Simulation summary

Compound, Symmetry, System, Theory, Formation energy [eV/atom]
ZnAl2B6, R-3m, no spin, r2SCAN+rVV10, 0.01
monoclinic Cs2 Ga1 La1 Te4, "C2/m, #12", -, DFT (r2SCAN), -1.24
rhombohedral Mg1 Ni3 O7, "R3̄, #148", -, DFT (r2SCAN), -1.26
trigonal B5 Sc3 Zn1, "P3̄m1, #164", -, DFT (r2SCAN), -0.76